Computed values

We ran PBEsol on Fe$_2$Pt$_3$Ni$_3$ [No. 99] (-2% uniaxial strain along [001]) and found that its lattice constant a is 3.767 Å, its lattice constant c is 7.048 Å, its density is 14.50 g/cm³, its mean distance to the nearest neighbour is 2.505 Å, its shortest distance from Fe to its first shell of neighbours is 2.438 Å and its longest distance from Fe to its first shell of neighbours is 2.736 Å.

When ZnPbPSb [No. 25] is calculated with PBEsol, the volume is 28 Å³/atom.

When ordered Ga$_{0.5}$Al$_{0.5}$P [No. 156] (at 10 GPa) is calculated with MACE-MPA-0 (machine-learned potential), the volume is 19 Å³/atom.

We ran PBEsol on CaGe2 [P63mc] (+1% biaxial strain in the (0001) plane) and found that its strain normal to the (0001) plane is -0.741 %.

When BaSrIrO4 [I4mm] is calculated with PBEsol, the density of states within about 0.2 eV of the Fermi level is 0.520 states/eV per atom.

When Ta6GeSi [Pm-3] is calculated with r²SCAN, the density of states within about 0.2 eV of the Fermi level is 0.990 states/eV per atom.

We ran PBEsol on NiSi$_2$ [No. 225] and found that its elastic constant C44 is 74.44 GPa, its Poisson's ratio (Hill average) is 0.353, its longitudinal speed of sound in a polycrystal is 6.857 km/s, its transverse speed of sound in a polycrystal is 3.267 km/s and its elastic Debye temperature is 463.9 K.

We ran PBE on CdNi$_3$O$_4$ [No. 221] (remark: doubtful) and found that its net magnetic moment is 0.7 μB/atom.

When ilmenite-type LiAsO3 [R-3] (+1.6% biaxial strain in the (0001) plane, other dimensions held) is calculated with PBEsol (remark: without LO-TO splitting), the highest zone-center phonon frequency is 698 cm-1.

We ran PBEsol on Cd3ZnS4 [P-43m] (remark: doubtful) and found that its static dielectric constant is 10.

When ordered PtNiGe$_{0.25}$Si$_{1.75}$ [No. 6] (-3.6% biaxial strain in the (001) plane) is calculated with PBE, the longest distance from Ge to its first shell of neighbours is 2.682 Å and the strain normal to the (001) plane is 3.084 %.

When PtPd$_2$NiSi$_4$ [No. 6] (-1.6% biaxial strain in the (001) plane) is calculated with PET-OMat-S (machine-learned potential), the energy relative to the unstrained cell is 4.818 meV/atom and the mean in-plane stress, positive in tension is -3.387 GPa.